Relaxed structures from a DFT study of interstitial F at the In core of the 30° Shockley partial in InP (F-43m)

They can include metastable forms and reference structures, such as a clean host or a free molecule. Learned potentials proposed many of the starting structures, and made any amorphous part.

The defect in the perfect supercell (FIn288P288, charge +1), relaxed in r2SCAN:
577
Lattice="21.7031 -20.4618 0 21.7031 20.4618 0 0 0 16.707" pbc="T T T"
P 21.702 -17.901 0.001
In 24.114 -17.051 0.002
P 16.884 -14.473 0.002
P 24.112 -14.493 0.001
In 19.297 -13.628 0.001
In 26.522 -13.644 0.003
P 12.057 -11.069 0.001
P 19.295 -11.073 0
P 26.521 -11.085 0.003
In 14.47 -10.221 0.001
In 21.707 -10.225 0
In 28.929 -10.235 0.009
P 14.47 -7.666 0
P 21.708 -7.669 0
P 28.944 -7.673 -0.002
In 9.644 -6.816 0
In 16.882 -6.818 0
In 24.118 -6.817 0
In 31.357 -6.832 0.027
P 9.643 -4.26 0
P 16.883 -4.262 0
P 24.119 -4.26 -0.001
P 38.576 -4.266 0
In 4.82 -3.409 0
In 12.056 -3.412 0
In 19.294 -3.412 0.001
In 26.526 -3.404 0
P 4.818 -0.853 0
P 12.056 -0.856 0.001
P 19.295 -0.855 0
P 26.527 -0.848 0
P 40.993 -0.849 0
P 33.745 -0.735 0.023
In 0.002 0.004 0.002
In 7.231 -0.006 0
In 14.469 -0.01 0.001
In 21.704 0 0
In 28.933 0.012 0.004
In 36.181 0.057 0.021
P 14.469 2.548 0.001
P 7.229 2.551 0.001
P 21.705 2.557 0.001
P 28.937 2.568 0.001
P 36.174 2.602 0.005
In 9.642 3.393 0.002
In 16.883 3.392 0.001
In 24.114 3.413 0
In 31.339 3.441 0.006
In 38.593 3.437 0.004
P 9.639 5.951 0.002
P 16.885 5.95 0.003
P 24.115 5.97 0
P 31.345 5.992 0.002
In 12.054 6.785 0.004
In 19.294 6.809 0.003
In 26.525 6.826 0
In 33.759 6.839 0.002
P 12.056 9.346 0.002
P 19.294 9.37 0.003
P 26.525 9.383 0.001
In 21.706 10.228 0
In 28.935 10.24 0
P 21.703 12.787 0.004
P 28.935 12.796 0.001
In 24.116 13.642 0.001
P 24.11 16.199 0
In 19.298 17.054 0.003
In 33.694 -3.264 0.118
In 14.499 10.114 0.053
P 14.51 12.688 0.072
In 20.499 -17.045 2.089
P 20.497 -14.489 2.089
P 27.728 -14.498 2.09
In 15.676 -13.626 2.091
In 22.909 -13.638 2.09
P 15.676 -11.072 2.09
P 22.908 -11.081 2.089
P 30.14 -11.093 2.09
In 10.85 -10.22 2.089
In 18.089 -10.224 2.089
In 25.317 -10.23 2.091
P 10.85 -7.665 2.089
P 18.089 -7.668 2.089
P 25.323 -7.672 2.088
P 32.547 -7.695 2.104
In 13.263 -6.817 2.089
In 20.501 -6.819 2.088
In 27.732 -6.82 2.089
In 34.938 -6.829 2.098
P 6.024 -4.259 2.088
P 13.263 -4.261 2.089
P 20.502 -4.263 2.088
P 27.733 -4.261 2.087
P 34.969 -4.264 2.084
In 8.438 -3.41 2.089
In 15.676 -3.413 2.089
In 22.911 -3.408 2.088
In 30.138 -3.407 2.092
In 37.379 -3.393 2.091
P 1.203 -0.851 2.09
P 8.437 -0.854 2.089
P 15.676 -0.856 2.089
P 22.911 -0.852 2.088
P 30.143 -0.847 2.09
P 37.378 -0.84 2.091
In 3.616 0.001 2.089
In 10.85 -0.008 2.09
In 18.088 -0.008 2.089
In 25.319 0.004 2.089
In 39.794 0.012 2.09
In 32.531 0.064 2.124
P 10.85 2.549 2.091
P 18.089 2.55 2.09
P 3.615 2.558 2.089
P 25.321 2.561 2.088
P 32.546 2.607 2.102
P 39.789 2.567 2.089
In 6.027 3.406 2.089
In 13.262 3.392 2.091
In 20.498 3.406 2.089
In 27.729 3.419 2.09
In 34.965 3.44 2.098
P 13.264 5.95 2.094
P 20.5 5.964 2.091
P 27.731 5.975 2.089
P 34.966 5.991 2.092
In 8.436 6.809 2.09
In 15.684 6.771 2.104
In 22.91 6.821 2.089
In 30.139 6.837 2.091
P 15.701 9.327 2.133
P 22.908 9.379 2.089
P 30.141 9.392 2.089
In 10.849 10.203 2.091
In 18.098 10.226 2.091
In 25.32 10.234 2.089
P 18.081 12.789 2.088
P 25.318 12.791 2.09
In 20.499 13.642 2.09
In 27.729 13.647 2.088
P 20.494 16.2 2.091
In 22.909 17.055 2.088
In 21.704 -20.457 4.178
P 21.702 -17.9 4.177
In 24.114 -17.049 4.177
P 16.88 -14.486 4.177
P 24.114 -14.492 4.177
In 19.292 -13.636 4.177
In 26.525 -13.642 4.178
P 12.056 -11.07 4.178
P 19.292 -11.079 4.177
P 26.526 -11.084 4.177
In 14.469 -10.222 4.178
In 21.703 -10.229 4.178
In 28.935 -10.235 4.179
P 14.47 -7.667 4.177
P 21.706 -7.672 4.177
P 28.935 -7.675 4.178
In 9.644 -6.814 4.177
In 16.882 -6.819 4.177
In 24.116 -6.819 4.177
In 31.34 -6.82 4.189
P 9.644 -4.259 4.177
P 16.883 -4.263 4.177
P 24.118 -4.262 4.177
P 31.35 -4.263 4.176
P 38.58 -4.257 4.175
In 4.82 -3.407 4.177
In 12.057 -3.411 4.177
In 19.295 -3.414 4.176
In 26.526 -3.407 4.178
In 33.757 -3.404 4.183
P 4.82 -0.85 4.177
P 12.057 -0.855 4.178
P 19.296 -0.858 4.176
P 26.525 -0.85 4.177
P 33.759 -0.845 4.175
P 40.993 -0.847 4.178
In 7.233 0 4.177
In 14.47 -0.009 4.178
In 21.704 -0.001 4.177
In 28.932 0.007 4.179
In 36.169 0.014 4.181
P 14.471 2.548 4.179
P 7.233 2.557 4.178
P 21.705 2.556 4.177
P 28.935 2.564 4.178
P 36.17 2.569 4.178
In 9.645 3.404 4.178
In 16.885 3.39 4.183
In 24.114 3.413 4.176
In 31.337 3.44 4.191
In 38.583 3.42 4.178
P 16.891 5.947 4.191
P 9.645 5.963 4.177
P 24.115 5.97 4.176
P 31.344 5.992 4.182
In 12.057 6.807 4.179
In 19.296 6.816 4.178
In 26.524 6.827 4.177
In 33.758 6.838 4.18
P 12.058 9.368 4.18
P 19.296 9.377 4.181
P 26.525 9.383 4.177
In 14.465 10.226 4.184
In 21.707 10.231 4.179
In 28.934 10.244 4.176
P 14.468 12.79 4.174
P 21.7 12.79 4.178
P 28.934 12.799 4.177
In 16.879 13.647 4.178
In 24.113 13.644 4.177
P 24.111 16.201 4.177
In 19.292 17.059 4.178
In 20.498 -17.046 6.265
P 20.497 -14.49 6.265
P 27.731 -14.495 6.265
In 15.674 -13.633 6.265
In 22.908 -13.639 6.265
P 15.675 -11.077 6.265
P 22.91 -11.082 6.266
P 30.142 -11.088 6.265
In 10.849 -10.219 6.265
In 18.087 -10.227 6.265
In 25.32 -10.231 6.266
P 10.85 -7.664 6.265
P 18.089 -7.671 6.266
P 25.32 -7.673 6.266
P 32.557 -7.678 6.266
In 13.264 -6.816 6.265
In 20.5 -6.821 6.266
In 27.727 -6.82 6.266
In 34.965 -6.82 6.267
P 6.025 -4.258 6.265
P 13.264 -4.261 6.265
P 20.501 -4.264 6.265
P 27.734 -4.262 6.266
P 34.969 -4.261 6.266
In 8.438 -3.408 6.265
In 15.676 -3.414 6.265
In 22.91 -3.41 6.265
In 30.141 -3.405 6.266
In 37.379 -3.4 6.266
P 8.438 -0.851 6.265
P 15.677 -0.858 6.265
P 22.91 -0.853 6.265
P 1.204 -0.85 6.265
P 30.143 -0.848 6.265
P 37.377 -0.844 6.266
In 3.616 0.002 6.265
In 10.851 -0.003 6.265
In 18.091 -0.014 6.265
In 25.318 0.003 6.265
In 32.552 0.009 6.264
In 39.79 0.01 6.265
P 18.095 2.541 6.265
P 3.615 2.559 6.265
P 10.852 2.555 6.265
P 25.318 2.56 6.265
P 32.552 2.567 6.265
P 39.788 2.565 6.265
In 6.027 3.409 6.265
In 13.265 3.4 6.266
In 20.501 3.407 6.265
In 27.726 3.417 6.265
In 34.963 3.424 6.265
P 13.265 5.959 6.266
P 20.502 5.966 6.265
P 27.729 5.974 6.265
P 34.965 5.979 6.265
In 8.439 6.814 6.265
In 15.674 6.812 6.265
In 22.912 6.821 6.265
In 30.134 6.845 6.264
P 15.676 9.375 6.266
P 22.912 9.379 6.265
P 30.139 9.398 6.265
In 10.847 10.224 6.266
In 18.087 10.231 6.265
In 25.322 10.235 6.265
P 18.082 12.791 6.266
P 25.317 12.792 6.266
In 20.496 13.644 6.266
In 27.729 13.648 6.265
P 20.494 16.202 6.266
In 22.907 17.055 6.265
In 31.34 -6.82 8.344
In 33.758 -3.406 8.349
In 16.886 3.389 8.348
In 31.336 3.443 8.337
P 16.891 5.946 8.339
P 31.343 5.994 8.347
In 33.758 6.838 8.35
P 19.296 9.377 8.35
In 14.464 10.226 8.347
In 21.704 -20.457 8.353
P 21.702 -17.9 8.353
In 24.114 -17.049 8.353
P 16.88 -14.486 8.353
P 24.114 -14.492 8.353
In 19.292 -13.636 8.353
In 26.525 -13.642 8.353
P 12.056 -11.07 8.352
P 19.293 -11.079 8.353
P 26.526 -11.084 8.354
In 14.469 -10.222 8.352
In 21.703 -10.229 8.353
In 28.935 -10.234 8.352
P 14.47 -7.667 8.353
P 21.706 -7.672 8.354
P 28.936 -7.675 8.354
In 9.644 -6.815 8.354
In 16.883 -6.819 8.354
In 24.116 -6.819 8.355
P 9.643 -4.259 8.353
P 16.883 -4.263 8.354
P 24.117 -4.262 8.354
P 31.351 -4.263 8.355
P 38.58 -4.257 8.356
In 4.821 -3.407 8.354
In 12.057 -3.411 8.353
In 19.295 -3.414 8.354
In 26.526 -3.407 8.353
P 4.82 -0.85 8.353
P 12.057 -0.855 8.353
P 19.296 -0.858 8.355
P 26.524 -0.85 8.353
P 33.759 -0.846 8.353
P 40.993 -0.847 8.353
In 7.233 -0.001 8.353
In 14.47 -0.009 8.353
In 21.704 -0.001 8.354
In 28.931 0.007 8.351
In 36.169 0.014 8.35
P 14.471 2.548 8.352
P 7.233 2.557 8.353
P 21.705 2.556 8.354
P 28.935 2.564 8.352
P 36.17 2.569 8.353
In 9.645 3.404 8.353
In 24.114 3.413 8.354
In 38.584 3.421 8.353
P 9.645 5.963 8.354
P 24.115 5.97 8.354
In 12.057 6.807 8.352
In 19.296 6.816 8.352
In 26.525 6.826 8.354
P 12.058 9.368 8.351
P 26.525 9.383 8.354
In 21.707 10.231 8.352
In 28.934 10.243 8.355
P 14.467 12.791 8.361
P 21.7 12.789 8.353
P 28.934 12.798 8.354
In 16.879 13.647 8.355
In 24.113 13.645 8.354
P 24.111 16.201 8.353
In 19.292 17.059 8.353
In 20.5 -17.045 10.441
P 20.497 -14.488 10.441
P 27.728 -14.497 10.441
In 15.677 -13.625 10.439
In 22.909 -13.638 10.441
P 15.676 -11.071 10.441
P 22.909 -11.081 10.441
P 30.14 -11.092 10.441
In 10.85 -10.221 10.441
In 18.089 -10.223 10.441
In 25.318 -10.23 10.44
P 10.85 -7.665 10.441
P 18.089 -7.668 10.442
P 25.324 -7.672 10.443
P 32.548 -7.695 10.429
In 13.263 -6.817 10.441
In 20.501 -6.819 10.443
In 27.733 -6.82 10.443
In 34.938 -6.828 10.439
P 6.024 -4.259 10.442
P 13.263 -4.261 10.441
P 20.502 -4.263 10.443
P 27.733 -4.261 10.443
In 8.438 -3.41 10.442
In 15.676 -3.413 10.441
In 22.911 -3.408 10.442
In 30.138 -3.406 10.439
In 37.379 -3.394 10.439
P 1.203 -0.851 10.441
P 8.437 -0.854 10.441
P 15.676 -0.856 10.442
P 22.911 -0.852 10.442
P 30.142 -0.846 10.439
P 37.378 -0.84 10.44
In 3.616 0.001 10.442
In 10.85 -0.009 10.441
In 18.088 -0.008 10.442
In 25.319 0.004 10.441
In 39.794 0.012 10.441
In 32.527 0.071 10.398
P 10.849 2.549 10.44
P 18.089 2.55 10.441
P 3.615 2.558 10.441
P 25.321 2.561 10.442
P 32.545 2.613 10.426
P 39.789 2.567 10.441
In 6.027 3.406 10.442
In 13.262 3.391 10.44
In 20.499 3.406 10.441
In 27.729 3.418 10.44
In 34.965 3.441 10.432
P 13.264 5.949 10.437
P 20.5 5.964 10.44
P 27.731 5.975 10.442
P 34.966 5.992 10.439
In 8.436 6.809 10.441
In 15.684 6.769 10.426
In 22.91 6.821 10.442
In 30.139 6.837 10.44
P 15.702 9.324 10.396
P 22.908 9.379 10.441
P 30.141 9.391 10.441
In 10.849 10.203 10.44
In 18.098 10.226 10.439
In 25.32 10.233 10.442
P 18.081 12.789 10.444
P 25.318 12.791 10.441
In 20.498 13.641 10.441
In 27.729 13.646 10.442
P 20.494 16.2 10.44
In 22.909 17.054 10.442
P 34.967 -4.261 10.452
In 33.688 -3.238 12.405
P 21.702 -17.901 12.529
In 24.114 -17.05 12.528
P 16.884 -14.471 12.529
P 24.112 -14.493 12.529
In 19.298 -13.628 12.529
In 26.523 -13.644 12.528
P 12.057 -11.069 12.53
P 19.295 -11.073 12.53
P 26.522 -11.084 12.528
In 14.47 -10.221 12.53
In 21.707 -10.225 12.53
In 28.93 -10.234 12.522
P 14.47 -7.666 12.53
P 21.709 -7.669 12.531
P 28.947 -7.671 12.533
In 9.644 -6.816 12.53
In 16.882 -6.818 12.53
In 24.118 -6.817 12.531
In 31.36 -6.829 12.506
P 9.643 -4.26 12.53
P 16.883 -4.262 12.53
P 24.119 -4.26 12.531
P 31.359 -4.262 12.536
P 38.575 -4.267 12.531
In 4.82 -3.41 12.53
In 12.056 -3.413 12.53
In 19.294 -3.412 12.53
In 26.526 -3.404 12.531
P 4.818 -0.853 12.53
P 12.056 -0.856 12.53
P 19.295 -0.855 12.53
P 26.527 -0.848 12.53
P 40.992 -0.849 12.53
P 33.742 -0.716 12.501
In 0.002 0.003 12.528
In 7.231 -0.006 12.53
In 14.469 -0.01 12.53
In 21.704 0 12.53
In 28.933 0.012 12.525
In 36.183 0.059 12.51
P 14.469 2.548 12.529
P 7.229 2.551 12.53
P 21.705 2.557 12.53
P 28.937 2.567 12.53
P 36.175 2.604 12.525
In 9.642 3.392 12.529
In 16.883 3.392 12.53
In 24.114 3.413 12.53
In 31.339 3.44 12.525
In 38.593 3.439 12.526
P 9.639 5.95 12.528
P 16.885 5.95 12.528
P 24.115 5.97 12.53
P 31.346 5.992 12.529
In 12.054 6.783 12.526
In 19.294 6.809 12.528
In 26.525 6.825 12.53
In 33.759 6.839 12.529
P 12.055 9.345 12.528
P 19.294 9.37 12.528
P 26.525 9.382 12.53
In 14.5 10.109 12.477
In 21.706 10.228 12.531
In 28.935 10.24 12.53
P 14.51 12.679 12.461
P 21.703 12.786 12.527
P 28.934 12.796 12.53
In 24.116 13.642 12.529
P 24.11 16.199 12.53
In 19.297 17.053 12.528
In 16.901 13.63 12.55
In 20.515 -17.028 14.619
P 20.504 -14.475 14.619
P 27.71 -14.515 14.619
In 15.678 -13.624 14.619
In 22.916 -13.631 14.619
P 15.677 -11.07 14.619
P 22.913 -11.075 14.619
P 30.087 -11.138 14.619
In 10.85 -10.221 14.619
In 18.089 -10.223 14.619
In 25.323 -10.227 14.619
P 32.476 -7.784 14.62
P 10.85 -7.665 14.619
P 18.089 -7.667 14.619
P 25.328 -7.669 14.619
In 34.968 -7.596 14.621
In 13.263 -6.817 14.619
In 20.501 -6.818 14.619
In 27.735 -6.814 14.619
F 34.901 -5.369 14.554
P 6.024 -4.261 14.619
P 13.263 -4.261 14.619
P 20.501 -4.261 14.619
P 27.739 -4.257 14.619
P 34.957 -3.687 14.611
In 8.438 -3.412 14.619
In 15.676 -3.413 14.619
In 22.91 -3.408 14.619
In 30.143 -3.393 14.618
In 37.508 -3.271 14.619
P 1.199 -0.854 14.619
P 8.436 -0.855 14.619
P 15.676 -0.856 14.619
P 22.911 -0.851 14.619
P 30.141 -0.839 14.619
P 37.399 -0.742 14.619
In 3.612 -0.004 14.619
In 10.849 -0.009 14.619
In 18.088 -0.008 14.619
In 25.32 0.005 14.619
In 32.528 0.061 14.62
In 39.828 0.057 14.618
P 10.848 2.548 14.619
P 18.09 2.549 14.619
P 3.606 2.551 14.619
P 25.321 2.562 14.619
P 32.548 2.606 14.62
P 39.803 2.601 14.619
In 6.018 3.392 14.619
In 13.262 3.39 14.619
In 20.499 3.406 14.619
In 27.729 3.418 14.619
In 34.966 3.441 14.619
P 13.262 5.949 14.619
P 20.498 5.965 14.619
P 27.731 5.975 14.619
P 34.967 5.993 14.619
In 8.418 6.77 14.619
In 15.678 6.784 14.619
In 22.909 6.819 14.619
In 30.139 6.837 14.619
P 15.676 9.346 14.619
P 22.909 9.378 14.619
P 30.141 9.392 14.619
In 10.787 10.109 14.619
In 18.089 10.203 14.619
In 25.321 10.233 14.619
P 18.102 12.767 14.62
P 25.317 12.79 14.619
In 20.513 13.64 14.619
In 27.73 13.645 14.619
P 20.492 16.197 14.619
In 22.908 17.052 14.619
P 31.355 -4.266 16.702
In 16.903 13.632 16.69
